Simulation summary

Q: What does HSE06 hybrid DFT give for Ag₂AlF₅(100) (space group Immm) (9.2 Å slab)?
A: The E_vac − E_VBM is 7.5 eV.

Task: estimate the r²SCAN+D3(BJ) result for a sheet of In3Ga5Se4S4 (space group Pm) (2 layers) (remark: doubtful).
Answer: E_vac − E_VBM 5.8 eV

Task: estimate the HSE06 hybrid DFT result for a (010) thin film of CdGeN₂ (cadmium germanium nitride) (with a thickness of about 14 Å, orientation given in the ordered crystal's own axes).
Answer: E_vac − E_VBM 6.5 eV

Q: What does DFT (PBEsol) give for FeSbSe(001) (space group P2₁/c) (11.3 Å slab) (remark: doubtful)?
A: The E_vac − E_VBM is 4.6 eV.

Task: estimate the r²SCAN+SOC result for KLaSSe(112̄0) (space group R3m) (4.3 Å slab).
Answer: E_vac − E_VBM 5.0 eV

Q: What does HSE06 hybrid DFT give for Cs₂NaTiF₆(110) (space group Fm3̄m) (6.2 Å slab)?
A: The E_vac − E_VBM is 4.0 eV.

Task: estimate the DFT (PBEsol) result for KAcSeTe(112̄0) (space group R3m) (9.3 Å slab).
Answer: E_vac − E_VBM 4.4 eV

Q: What does HISS give for Cs₂KIrF₆(110) (space group Fm3̄m) (6.4 Å slab)?
A: The E_vac − E_VBM is 5.6 eV.

Q: What does HSE06 hybrid DFT give for YBiO₄(010) (space group C2/c) (11.0 Å slab)?
A: The E_vac − E_VBM is 8.2 eV.

Q: What does HSE06 hybrid DFT give for a 2D sheet of GeI₂ (germanium diiodide) (space group P6₃mc) (2-layer)?
A: The E_vac − E_VBM is 6.2 eV.

Task: estimate the DFT-LDA result for Sr₂Cu₂ZnO₂S₂(100) (space group I4/mmm) (7.9 Å slab).
Answer: E_vac − E_VBM 4.5 eV

Q: What does HSE06 hybrid DFT give for Pb₄SnSe₂Te₃(010) (space group Imm2) (12.6 Å slab)?
A: The E_vac − E_VBM is 4.6 eV.